oxidative attack of H₂O₂ on the Si–Si bond of Si(OH)₂F–SiH₃ (a cluster representing silicon) in water, stepwise oxidation mechanism, 3 additional explicit waters, etchant concentration 1 mol/L | ωB97M-V/SMD//B3LYP-D4 (remark: this method missed its lab check; in ωB97M-V/SMD it lies below a neighboring minimum, so is no barrier from that side) | first transition-state free energy with respect to infinitely separated reactants (silicon–oxygen bond formation and hydrogen transfer, 25 °C) 46.4 kJ mol⁻¹
aqueous oxidation of the Si-H bond of Si(OSiH3)(SiH3)(OH)-H (a cluster model of silicon with oxygen) by H2O2, stepwise oxidation mechanism, 3 additional explicit waters, etchant concentration 1 mol/L | r2SCAN-D4/SMD//B3LYP-D4 (remark: this method missed its lab check; in ωB97M-V/SMD it lies below a neighboring minimum, so is no barrier from that side) | first transition-state free energy with respect to infinitely separated reactants (silicon–oxygen bond formation and hydrogen transfer, 25 °C) 44.6 kJ mol⁻¹